MnSr$_{3}$N$_{3}$ [Cmcm, orthorhombic], neutral $\mathrm{v_{N}}$ center (site 2 of 2), 28 atoms/cell by r²SCAN => total spin magnetic moment of the cell 1 Bohr magnetons, maximum spin magnetic moment on a single atom 2.819 Bohr magnetons
Cr$_{2}$V$_{3}$ [I4/mmm, tetragonal], $\mathrm{Fe_{Cr}}$ center, substitution level 1/10 by r2SCAN+rVV10 => density of electronic states g(E) within roughly 0.4 eV on either side of the Fermi level 1.034 states/eV per atom
Al$_{3}$NiTi$_{2}$ [P6$_{3}$/mmc, hexagonal] by PBEsol => average volume per atom 15 Å3/atom
Sn$_{3}$GeO$_{8}$ [Immm, orthorhombic], (001) surface, t$_{film}$ = 10.0 Å by HSE06 => EA 5.8 eV
Mg$_{2}$Si [Pnma, orthorhombic] by r2SCAN+SOC => density of electronic states g(E) within roughly 0.4 eV on either side of the Fermi level 0.161 states/eV per atom
Hf$_{2}$C [Fd$\bar{3}$m, cubic], (110) surface, t$_{film}$ = 8.1 Å by r²SCAN => E$_{surf}$ 3.0 J m⁻²
Al$_{3}$Ir [Cmcm, orthorhombic], (001) surface, t$_{film}$ = 4.2 Å by r²SCAN => density of electronic states g(E) within roughly 0.2 eV on either side of the Fermi level 0.540 states/eV per atom
Mn2NiGe [P4/mmm], neutral H interstitial, 32-atom cell by PBEsol => density of electronic states g(E) within roughly 0.4 eV on either side of the Fermi level 0.820 states/eV per atom, spin polarization near the Fermi level -0.11 %, total spin magnetic moment of the cell 36.58 Bohr magnetons, maximum spin magnetic moment on a single atom 2.293 Bohr magnetons
TaTi$_{2}$Ge$_{2}$ [P4/mbm, tetragonal] by PET-OMAD-S (machine-learned potential) => shear modulus (VRH average) 90.42 GPa, polycrystalline Young's modulus (Hill) 226.3 GPa, single-crystal elastic constant C11 289.1 GPa, single-crystal elastic constant C12 108.8 GPa, single-crystal elastic constant C13 94.72 GPa, single-crystal elastic constant C33 210.9 GPa
Ge$_{4}$Si$_{3}$ [Cm, monoclinic], $\mathrm{In_{Ge}}$ center (site 6 of 8), substitution level 1/24 by r2SCAN-L => computed maximum bandgap in the neighbourhood of the Fermi energy 0.549 eV, computed occupied-unoccupied gap 0.000 eV
RuLiO$_{3}$ [Pnma, orthorhombic], (001) surface, t$_{film}$ = 10.0 Å by HSEsol => ionisation energy 6.3 eV
FePt9Ga2 [P4/mmm], neutral Pt vacancy (site 3 of 4), 48-atom cell, from the pure elements by PET-OMat-S (machine-learned potential) (remark: not the ground state) => formation enthalpy 1.0 eV
In$_{3}$Tl$_{3}$Au$_{6}$Ba$_{2}$ [Pm, monoclinic] by PBEsol (remark: doubtful: the differences between the cells may be largely numerical noise or rounding) => shear modulus (VRH average) 22.79 GPa, polycrystalline Young's modulus (Hill) 61.18 GPa
AlGa$_{4}$P$_{3}$As$_{2}$ [R3m, rhombohedral], (11$\bar{2}$0) surface, t$_{film}$ = 5.9 Å by HISS+SOC => EA 4.8 eV
Al$_{5}$Ga$_{3}$P$_{4}$As$_{4}$ [P1, triclinic], $\mathrm{Si_{Ga}}$ center (site 3 of 3), substitution level 1/6 by HSE06 (remark: doubtful: it includes the strain energy of another functional's geometry) => substitutional energy 1.8 eV
Nb$_{5}$Zr$_{2}$C$_{3}$ [R$\bar{3}$m, rhombohedral] by r2SCAN+D3(BJ)-ATM => density of electronic states g(E) within roughly 0.4 eV on either side of the Fermi level 0.709 states/eV per atom